Crystal & Space group & Theory & Mean density of states in a window of roughly ±0.4 eV centred on E$_{F}$ [states/eV per atom] \\
\hline
Hf3ZrN & Pm-3m & HISS & 0.695 \\